First-principles data

With r2SCAN+rVV10, we obtain for Cu3AlS4 (space group P3m1) a magnetization M of 0.00 Bohr magnetons per atom. Calculations on CuLuS₂ (space group P3m1) with r2SCAN yield a magnetization M of 0.00 Bohr magnetons per atom.